First-principles data

We ran vdW-DF-cx on the Bi1 Na6 Sb1 (112̄0) surface (space group P6̄m2) (slab thickness = 13.4 Å) (remark: doubtful: it includes the strain energy of another functional's geometry) and found that its surface energy is 0.4 J/m2. When a (110) film of GaBi (about 9 Å thick, with As for the outermost Bi) is calculated with HSEsol, the ionization energy is 4.8 eV. When the delta-HfN (001) surface (slab thickness = 6.8 Å) is calculated with PET-OMat-S (machine-learned potential), the surface energy is 1.1 J/m2. We ran PBE+D3(BJ) on an ultrathin sheet of 1T-SnS₂ (2-layer-thick film) and found that its cleavage energy is 0.3 J/m2.